First-principles data

When orthorhombic intermetallic Au₂In₂Bi (Cmc2₁) is calculated with r2SCAN, the interband ε2 (3 eV) is 10 and the interband ε2 (5 eV) is 3.8.
When Sc4MgGa3 (R-3m) is calculated with r2SCAN, the interband ε2 (0.5 eV) is 16, the interband ε2 (0.75 eV) is 16, the interband ε2 (1 eV) is 16, the interband ε2 (1.25 eV) is 17, the interband ε2 (1.5 eV) is 30 and the interband ε2 (2 eV) is 27.
When Zr2Pt9Zn (P4/mmm) is calculated with r2SCAN, the interband ε2 (0.5 eV) is 31, the interband ε2 (0.75 eV) is 28, the interband ε2 (1 eV) is 23, the interband ε2 (1.25 eV) is 24, the interband ε2 (1.5 eV) is 27 and the interband ε2 (2 eV) is 38.
We ran r2SCAN on rhombohedral intermetallic Sr₂Rh₃Pt (R-3m) and found that its interband ε2 (3 eV) is 9.2 and its interband ε2 (5 eV) is 6.0.
We ran r2SCAN on hexagonal intermetallic ZrCu₂Zn₃ (P6/mmm) and found that its interband ε2 (0.5 eV) is 84, its interband ε2 (0.75 eV) is 49, its interband ε2 (1 eV) is 36, its interband ε2 (1.25 eV) is 34, its interband ε2 (1.5 eV) is 26 and its interband ε2 (2 eV) is 13.
When tetragonal intermetallic SrY₂Zn₃ (P4/mmm) is calculated with r2SCAN, the interband ε2 (0.5 eV) is 58, the interband ε2 (0.75 eV) is 29, the interband ε2 (1 eV) is 25, the interband ε2 (1.25 eV) is 20, the interband ε2 (1.5 eV) is 19 and the interband ε2 (2 eV) is 14.
We ran r2SCAN on tetragonal intermetallic Ca₃ScIn₄ (P4/mmm) and found that its interband ε2 (3 eV) is 9.8 and its interband ε2 (5 eV) is 5.3.
When tetragonal magnesium palladium platinum boride (Mg₂Pd₄Pt₂B) (I4/mmm) is calculated with r2SCAN, the interband ε2 (0.5 eV) is 49, the interband ε2 (0.75 eV) is 31, the interband ε2 (1 eV) is 31, the interband ε2 (1.25 eV) is 33, the interband ε2 (1.5 eV) is 47 and the interband ε2 (2 eV) is 21.
When Sr3Mg4Ga4 (Immm) is calculated with r2SCAN, the interband ε2 (3 eV) is 11 and the interband ε2 (5 eV) is 3.5.
We ran r2SCAN on Sr2MgRh4Ge3 (P-4m2) and found that its interband ε2 (3 eV) is 8.8 and its interband ε2 (5 eV) is 4.6.
When rhombohedral Ir₃Te₂Se₆ (R-3) is calculated with r2SCAN, the interband ε2 (3 eV) is 17 and the interband ε2 (5 eV) is 9.9.
When hexagonal intermetallic BaCu₂Sn (P6₃/mmc) is calculated with r2SCAN, the interband ε2 (0.5 eV) is 23, the interband ε2 (0.75 eV) is 19, the interband ε2 (1 eV) is 20, the interband ε2 (1.25 eV) is 20, the interband ε2 (1.5 eV) is 17 and the interband ε2 (2 eV) is 12.
When orthorhombic rhodium zinc germanide (Rh₃Zn₂Ge) (Cmmm) is calculated with r2SCAN, the interband ε2 (3 eV) is 13 and the interband ε2 (5 eV) is 5.1.
When tetragonal intermetallic TiPdAg (I4mm) is calculated with r2SCAN, the interband ε2 (3 eV) is 15 and the interband ε2 (5 eV) is 7.8.
When tetragonal AcRuAsH (P4/nmm) is calculated with r2SCAN, the interband ε2 (0.5 eV) is 27, the interband ε2 (0.75 eV) is 4.2, the interband ε2 (1 eV) is 6.2, the interband ε2 (1.25 eV) is 9.5, the interband ε2 (1.5 eV) is 8.6 and the interband ε2 (2 eV) is 14.
When orthorhombic intermetallic Ca₂NiZn₂ (Ibam) is calculated with r2SCAN, the interband ε2 (3 eV) is 7.0 and the interband ε2 (5 eV) is 3.9.
We ran r2SCAN on monoclinic intermetallic Ca₂Pt₂InGa₃ (Cm) and found that its interband ε2 (0.5 eV) is 44, its interband ε2 (0.75 eV) is 29, its interband ε2 (1 eV) is 28, its interband ε2 (1.25 eV) is 23, its interband ε2 (1.5 eV) is 20 and its interband ε2 (2 eV) is 15.
We ran r2SCAN on LaMgZnAl (F-43m) and found that its interband ε2 (0.5 eV) is 103, its interband ε2 (0.75 eV) is 67, its interband ε2 (1 eV) is 35, its interband ε2 (1.25 eV) is 18, its interband ε2 (1.5 eV) is 15 and its interband ε2 (2 eV) is 25.
When NiZr2S4 (Fd-3m) is calculated with r2SCAN, the interband ε2 (3 eV) is 9.6 and the interband ε2 (5 eV) is 6.4.
We ran r2SCAN on Ba2Ag2Zn3 (C2/m) and found that its interband ε2 (0.5 eV) is 63, its interband ε2 (0.75 eV) is 51, its interband ε2 (1 eV) is 34, its interband ε2 (1.25 eV) is 23, its interband ε2 (1.5 eV) is 18 and its interband ε2 (2 eV) is 10.
When cubic intermetallic Sc₄NiAl₁₂ (Im-3m) is calculated with r2SCAN, the interband ε2 (3 eV) is 18 and the interband ε2 (5 eV) is 11.
We ran r2SCAN on tetragonal intermetallic PtAu₃ (I4/mmm) and found that its interband ε2 (3 eV) is 9.9 and its interband ε2 (5 eV) is 4.9.
When monoclinic barium rhodium iodide (Ba₄RhI₄) (C2/m) is calculated with r2SCAN+rVV10, the interband ε2 (0.5 eV) is 9.0, the interband ε2 (0.75 eV) is 3.3, the interband ε2 (1 eV) is 1.2, the interband ε2 (1.25 eV) is 1.0, the interband ε2 (1.5 eV) is 0.99 and the interband ε2 (2 eV) is 3.8.
We ran r2SCAN+rVV10 on monoclinic Y₆Rh₂AsTe₃ (C2/m) and found that its interband ε2 (3 eV) is 11 and its interband ε2 (5 eV) is 11.